We ran RPBE ΔSCF on r2SCAN+rVV10 geometries on a surface Pd atom (bonded to 9 Pd, and to Cl of the adsorbate; 0.1 Å above the adsorbate-free surface's top heavy atom) beside reacted SiHCl3 (split into Cl3Si (on Pd) and H (on Pd)) on pristine Pd(111) (0.95 nm⁻² coverage) (remark: its lab check passed, but had no case like this; other products may be lower) and found that its E_B(Pd 3d5/2) (E_F = 0, calibrated to one experimental line) is 334.98 eV and its Pd 3d5/2 binding energy shift relative to the substrate peak is -0.10 eV.